DFT results

LuPb2NbO6 (P4/mmm) by CHGNet 0.3.0 (machine-learned potential) → frequency of the lowest Γ-point optical mode (negative values denote imaginary frequencies) -310.7 cm⁻¹
LaIrSi3 (#107), (110)-plane biaxial strain: -0.75% by r2SCAN → frequency of the lowest Γ-point optical mode (negative values denote imaginary frequencies) 114.7 cm⁻¹
TiW (#221), (001)-plane biaxial strain: -1% by EAM (force field) → frequency of the lowest Γ-point optical mode (negative values denote imaginary frequencies) 252.9 cm⁻¹
ordered Sc0.5Al0.5N (#156) by PBEsol → frequency of the lowest Γ-point optical mode (negative values denote imaginary frequencies) 207.1 cm⁻¹
InAlSe3 (P63/mmc) by PBE+D3(BJ) → frequency of the lowest Γ-point optical mode (negative values denote imaginary frequencies) -87.57 cm⁻¹
alpha-ZnCl2 by PBE+D3(BJ) → frequency of the lowest Γ-point optical mode (negative values denote imaginary frequencies) 76.72 cm⁻¹, direction-averaged optical dielectric constant 3.111, directionally averaged long-wavelength refractive index 1.764, birefringence n∥ − n⊥ relative to the optic axis 0.038; vs measured: refractive index = 1.687 (α, at 589 nm, lower of two principal indices)
CuO (#131), in the AgO lattice by MACE-MPA-0 (machine-learned potential) → frequency of the lowest Γ-point optical mode (negative values denote imaginary frequencies) 108.6 cm⁻¹
Ni2AgInBi (#156) by SevenNet-0 (machine-learned potential) → frequency of the lowest Γ-point optical mode (negative values denote imaginary frequencies) 54.65 cm⁻¹